Calculated properties

Compound, System, Method, Remark, O-N bond length [Å], "Highest harmonic wavenumber of the defect's atoms, with the host held [cm-1]", Bader charge of that O [e], Bader charge of that N [e]
N on O's site in amorphous InGaZnO4 (cooled at 3 K/ps), "charge +1, as N bonded to an O, with O bonded to Zn at 1.99 Å, In at 2.30 Å, and N bonded to Ga at 1.96 Å, Zn at 1.97 Å, In at 2.19 Å", r²SCAN, a learned potential made the glass, 1.500, 801, -0.88, -0.88
N_O defect in amorphous Ga2O3, "charge +1, as N bonded to an O, with O bonded to Ga at 1.96 Å, and N bonded to Ga at 1.88 Å, Ga at 1.90 Å, Ga at 1.97 Å", r²SCAN, a learned potential made the glass, 1.481, 887, -0.84, -0.99
substitutional N on the O site in amorphous In-Zn-O (In:Zn = 5:1), "charge +1, as N bonded to an O, with O bonded to In at 2.21 Å, In at 2.25 Å, and N bonded to In at 2.09 Å, In at 2.19 Å, In at 2.24 Å", r²SCAN, a learned potential made the glass, 1.488, 816, -0.88, -0.85
single N-for-O substitution in an amorphous oxide with cation composition In:Ga:Zn = 5:1:3, "charge +1, as N bonded to an O, with O bonded to Ga at 1.98 Å, In at 2.33 Å, and N bonded to Zn at 1.97 Å, In at 2.19 Å, In at 2.29 Å", r²SCAN, a learned potential made the glass, 1.550, 696, -0.95, -0.84
single N-for-O substitution in an amorphous oxide with cation composition In:Ga:Zn = 10:1:1, "charge +1, as N bonded to an O, with O bonded to In at 2.08 Å, Ga at 2.32 Å, and N bonded to Ga at 1.88 Å, In at 2.19 Å, In at 2.29 Å", r²SCAN, a learned potential made the glass, 1.515, 799, -0.85, -0.93
N on O's site in amorphous In-Ga oxide (In:Ga = 1:2), "charge +1, as N bonded to an O, with O bonded to Ga at 1.93 Å, In at 2.20 Å, In at 2.40 Å, and N bonded to Ga at 1.84 Å, Ga at 1.90 Å, In at 2.42 Å", r²SCAN, a learned potential made the glass, 1.482, 919, -0.92, -0.92
substitutional N on the O site in amorphous In-Ga-O (In:Ga = 1:1), "charge +1, as N bonded to an O, with O bonded to Ga at 1.95 Å, In at 2.17 Å, and N bonded to Ga at 1.91 Å, Ga at 1.93 Å, In at 2.18 Å", r²SCAN, a learned potential made the glass, 1.570, 781, -0.85, -1.00
N on O's site in amorphous In-Ga oxide (In:Ga = 2:1), "charge +1, as N bonded to an O, with O bonded to In at 2.15 Å, In at 2.30 Å, and N bonded to Ga at 1.87 Å, In at 2.17 Å, In at 2.31 Å", r²SCAN, a learned potential made the glass, 1.515, 788, -0.86, -0.92
single N-for-O substitution in an amorphous oxide with cation composition In:Ga:Zn = 2:1:2, "charge +1, as N bonded to an O, with O bonded to Ga at 1.92 Å, Zn at 2.01 Å, and N bonded to Zn at 1.98 Å, In at 2.13 Å, In at 2.24 Å", r²SCAN, a learned potential made the glass, 1.510, 813, -0.91, -0.87